DFT results

1. SiO2(101) (α-cristobalite, OSiMe3: 2.4 nm⁻², OH: 2.4 nm⁻²), C atom (in C3H6O2; bonded to 2 O and C, and to C of the surface) of reacted EtCOOH (turned into C4H9O2 (with CH3 from the slab, on Si)), surface concentration Γ = 0.61 nm⁻²: r2SCAN ΔSCF on r2SCAN+rVV10 geometries (remark: its lab check passed, but had no case like this; one of several forms of this termination; other products may be lower) C 1s core ionization energy (relative to the vacuum level of the surface with no adsorbate, calibrated using one experimental peak) 292.60 eV
2. Si, V_Si–Se_Si pair, charge -1, spin 1/2, about Cs symmetry, nucleus: Se with 3 Si at 2.43 Å, part of the defect, 3.61 Å from the atom with the most spin: r2SCAN on HSE06 geometries (remark: sensitive to the k-mesh) site spin magnetisation (Voronoi-cell integration) 0.008 electrons
3. splitting of the germanium–oxygen bond of Ge(OH)2F-OSiH3, a cluster mimicking the oxide formed from SiGe, by a water molecule in aqueous solution, associative mechanism, in pure water, 3 extra water molecules treated explicitly: ωB97M-V/C-PCM//B3LYP-D4 (remark: this method missed its lab check) ΔG of the reactant complex vs. separated reactants (25 °C) 12.4 kJ mol⁻¹, G_rel of the 1st TS (forming Ge–O bond, 25 °C, zero at separated reactants) 17.3 kJ mol⁻¹, free energy of intermediate 1 (adduct) at 25 °C with respect to the separated reactants -3.6 kJ mol⁻¹, relative Gibbs energy of the adduct INT2 (25 °C, separated reactants as zero) 18.6 kJ mol⁻¹, G(INT3, adduct) − G(separated reactants) at 25 °C 15.8 kJ mol⁻¹, Gibbs free energy change at 25 °C on going from the separated reactants to transition state 4 (breaking of the Ge-O bond) 22.6 kJ mol⁻¹
4. a-Ga2O3, metal with a share of the trapped electrons at interstitial H (charge -1; with two electrons trapped on metals): LAK ΔSCF on r2SCAN geometries (remark: not checked against measurements; a learned potential made the glass; most sites include a lasting rearrangement of the glass; most sites are probably less stable than at charge +1) 1σ spread of the Ga 2p core-level binding-energy shift over 29 sites where that atom is Ga 0.28 eV